Computed values

* B7Ga24N32Os in P1, #1: r2SCAN meta-GGA mass density 6.00 g/cm^3, E_compound − E_competing phases 269 meV/atom, E_coh per atom 4.79 eV atom⁻¹
* Ca4PtGa3 in Pmm2: r2SCAN meta-GGA mass density 4.62 g/cm^3, E_compound − E_competing phases 27 meV/atom, E_coh per atom 3.48 eV atom⁻¹, total DOS at the Fermi energy 0.56 per eV per atom
* AuZr in P4/mmm, #123: r2SCAN meta-GGA mass density 12.17 g/cm^3, E_compound − E_competing phases 76 meV/atom, E_coh per atom 5.08 eV atom⁻¹, total DOS at the Fermi energy 0.85 per eV per atom
* Hf5Si4 in P4_12_12, #92: SCAN mass density 10.63 g/cm^3, total DOS at the Fermi energy 0.52 per eV per atom
* CaCr8O48Te8Y7 in P-1, #2: r2SCAN+U mass density 5.38 g/cm^3, E_compound − E_competing phases 6 meV/atom, total DOS at the Fermi energy 0.21 per eV per atom
* O4PaPr in I4_1/amd, #141: r2SCAN meta-GGA mass density 8.71 g/cm^3, E_compound − E_competing phases 30 meV/atom
* As3InSr3 in Cmce, #64: r2SCAN meta-GGA mass density 4.66 g/cm^3, E_compound − E_competing phases 42 meV/atom, E_coh per atom 3.51 eV atom⁻¹
* B2InO6Sc in R-3, #148: r2SCAN meta-GGA mass density 4.49 g/cm^3, E_compound − E_competing phases -3 meV/atom, E_coh per atom 6.37 eV atom⁻¹
* Ga2N4TiZn in I-42m, #121: r2SCAN+rVV10 mass density 5.53 g/cm^3, E_compound − E_competing phases 41 meV/atom, E_coh per atom 4.85 eV atom⁻¹
* SbSc4Te3 in P6_3/mmc, #194: r2SCAN meta-GGA mass density 5.53 g/cm^3, E_compound − E_competing phases -4 meV/atom, E_coh per atom 4.48 eV atom⁻¹, total DOS at the Fermi energy 0.50 per eV per atom
* Al7La24MoO48 in Cm, #8: HSE06 hybrid DFT mass density 5.84 g/cm^3, E_compound − E_competing phases 42 meV/atom
* B2Rh5Sc2Ti in P4/mbm, #127: r2SCAN meta-GGA mass density 8.36 g/cm^3, E_compound − E_competing phases -22 meV/atom, E_coh per atom 6.17 eV atom⁻¹, total DOS at the Fermi energy 0.21 per eV per atom
* Ag18AuBi5Se18 in P1, #1: r2SCAN+rVV10 mass density 7.88 g/cm^3, E_compound − E_competing phases 64 meV/atom, E_coh per atom 3.07 eV atom⁻¹
* Cu5GePt2 in Pbam, #55: r2SCAN meta-GGA mass density 12.58 g/cm^3, E_compound − E_competing phases 15 meV/atom, E_coh per atom 4.52 eV atom⁻¹, total DOS at the Fermi energy 0.36 per eV per atom
* Ni7Rh3 in C2/m: r2SCAN meta-GGA mass density 10.19 g/cm^3, E_compound − E_competing phases 16 meV/atom, E_coh per atom 4.88 eV atom⁻¹, total DOS at the Fermi energy 1.08 per eV per atom
* AuGeTe in P-3m1, #164: r2SCAN+D4 mass density 7.83 g/cm^3, E_compound − E_competing phases 207 meV/atom, total DOS at the Fermi energy 0.18 per eV per atom
* AsKMg in P4/nmm, #129: r2SCAN+rVV10 mass density 2.92 g/cm^3, E_compound − E_competing phases -125 meV/atom, E_coh per atom 2.79 eV atom⁻¹
* CuLi2Mg2 in R-3m, #166: r2SCAN meta-GGA mass density 2.42 g/cm^3, E_compound − E_competing phases 15 meV/atom, E_coh per atom 2.15 eV atom⁻¹, total DOS at the Fermi energy 0.36 per eV per atom
* Ir2NZr4 in Fd-3m, #227: r2SCAN meta-GGA mass density 10.58 g/cm^3, E_compound − E_competing phases -15 meV/atom, E_coh per atom 7.17 eV atom⁻¹, total DOS at the Fermi energy 0.74 per eV per atom
* Ag2Zn3 in C2/m, #12: r2SCAN meta-GGA mass density 8.99 g/cm^3, E_compound − E_competing phases 27 meV/atom, E_coh per atom 2.05 eV atom⁻¹, total DOS at the Fermi energy 0.21 per eV per atom
* CoGe2Sc2 in C2/m, #12: r2SCAN meta-GGA mass density 5.75 g/cm^3, E_compound − E_competing phases 12 meV/atom, E_coh per atom 4.87 eV atom⁻¹, total DOS at the Fermi energy 0.57 per eV per atom
* Lu7O32RuY8 in Cm, #8: PBE0 mass density 7.07 g/cm^3, E_compound − E_competing phases 115 meV/atom
* GeLaO6Sb in P312, #149: r2SCAN meta-GGA mass density 5.97 g/cm^3, E_compound − E_competing phases -37 meV/atom, E_coh per atom 5.41 eV atom⁻¹
* FGdMoO4 in P2_1/c, #14: r2SCAN+U mass density 5.51 g/cm^3, E_compound − E_competing phases -4 meV/atom
* GaIr2Sn2 in P6_3/mmc, #194: r2SCAN meta-GGA mass density 11.69 g/cm^3, E_coh per atom 4.90 eV atom⁻¹, total DOS at the Fermi energy 0.452 per eV per atom
* BiInTe in Pnma, #62: r2SCAN meta-GGA mass density 6.90 g/cm^3, E_compound − E_competing phases -7 meV/atom, E_coh per atom 2.64 eV atom⁻¹
* LiRh in Pm-3m, #221: r2SCAN meta-GGA mass density 7.58 g/cm^3, E_compound − E_competing phases 244 meV/atom, E_coh per atom 3.44 eV atom⁻¹, total DOS at the Fermi energy 0.89 per eV per atom
* Al in Fm-3m, no spin: r2SCAN meta-GGA mass density 2.82 g/cm^3, E_coh per atom 3.59 eV atom⁻¹, total DOS at the Fermi energy 0.372 per eV per atom [lab value: Al (Fm-3m): density 2.7 g/cm³ (cast), cohesive energy 329.7 kJ/mol]
* Pt5GaSi in P4/mmm: r2SCAN meta-GGA mass density 16.76 g/cm^3, E_compound − E_competing phases 30 meV/atom, E_coh per atom 5.71 eV atom⁻¹, total DOS at the Fermi energy 0.45 per eV per atom
* As2Zr in Pnma, #62: r2SCAN meta-GGA mass density 6.95 g/cm^3, E_compound − E_competing phases -72 meV/atom, E_coh per atom 4.76 eV atom⁻¹, total DOS at the Fermi energy 0.12 per eV per atom
* Na3Ir4Ge4 in I-43m: DFT (PBEsol) mass density 8.82 g/cm^3, E_compound − E_competing phases 47 meV/atom, total DOS at the Fermi energy 0.51 per eV per atom
* La2Ni4CuGe3 in P-4m2: r2SCAN meta-GGA mass density 7.84 g/cm^3, E_compound − E_competing phases 3 meV/atom, E_coh per atom 4.79 eV atom⁻¹, total DOS at the Fermi energy 0.67 per eV per atom